{"compound": "neodymium rhenium silicide (NdRe4Si2)", "space_group": "Pnnm", "method": "DFT (r2SCAN)", "average Bader volume of Nd [Å³]": 18.1, "average Bader volume of Re [Å³]": 17.3, "average Bader volume of Si [Å³]": 15.0}
{"compound": "Ti-Nb-Bi compound Ti8NbBi2", "space_group": "C2/m", "method": "DFT (r2SCAN)", "average Bader volume of Ti [Å³]": 15.3, "average Bader volume of Nb [Å³]": 22.9, "average Bader volume of Bi [Å³]": 30.1}
{"compound": "rubidium thallium uranium telluride (Rb3TlU2Te6)", "space_group": "C2/m", "method": "r2SCAN+rVV10", "average Bader volume of Rb [Å³]": 30.4, "average Bader volume of Tl [Å³]": 33.0, "average Bader volume of U [Å³]": 23.6, "average Bader volume of Te [Å³]": 50.0}
{"compound": "Ba3Si", "space_group": "Pnma", "method": "r2SCAN+rVV10", "average Bader volume of Ba [Å³]": 39.4, "average Bader volume of Si [Å³]": 52.5}
{"compound": "Pd-Au-Bi compound PdAu2Bi", "space_group": "Pmmn", "method": "DFT (r2SCAN)", "average Bader volume of Pd [Å³]": 17.4, "average Bader volume of Au [Å³]": 19.8, "average Bader volume of Bi [Å³]": 22.3}
{"compound": "Hf-Mo-Pd compound Hf4MoPd", "space_group": "P4/mmm", "method": "DFT (r2SCAN)", "average Bader volume of Hf [Å³]": 17.7, "average Bader volume of Mo [Å³]": 22.0, "average Bader volume of Pd [Å³]": 22.8}
{"compound": "YAuSnSeS2", "space_group": "Cmcm", "method": "r2SCAN+rVV10", "average Bader volume of Y [Å³]": 14.6, "average Bader volume of Au [Å³]": 25.3, "average Bader volume of Sn [Å³]": 22.3, "average Bader volume of Se [Å³]": 30.1, "average Bader volume of S [Å³]": 28.3}
{"compound": "C26H20Mn2N4O12P2", "space_group": "P-1", "method": "r2SCAN+rVV10", "average Bader volume of N [Å³]": 14.3, "average Bader volume of H [Å³]": 5.4, "average Bader volume of Mn [Å³]": 10.4, "average Bader volume of C [Å³]": 9.7, "average Bader volume of P [Å³]": 2.9, "average Bader volume of O [Å³]": 17.2}